thin melt-quenched Al₂O₃ liner on CsCl-type RuSi(110), film areal density 52×10¹⁴ cm⁻², averaged over 2 structural models, A = 96 Å² by r2SCAN (remark: a learned potential made the layer) => avg. Ru-Al bond length, deposit–substrate 2.73 Å, avg. Ru-O bond length, deposit–substrate 2.31 Å, avg. Si-Al bond length, deposit–substrate 2.71 Å, avg. Si-O bond length, deposit–substrate 1.75 Å